Calculated properties

With DFT-PBE, we obtain for zinc-blende iron mononitride (space group F-43m) ((001) in-plane biaxial strain of +2.4%) a D(E) averaged from about 0.2 eV below to about 0.2 eV above EF of 0.701 states/eV per atom, an average electron speed at the Fermi level of 3.381 10⁵ m/s, a strain energy per atom of 8.448 meV/atom and a mean biaxial stress (tension positive) of 6.006 GPa.
Calculations on TiHf2CN2 (space group Imm2) with PET-OMAD-S (machine-learned potential) (remark: without LO-TO splitting) yield a highest optical phonon frequency at Γ of 655 cm⁻¹.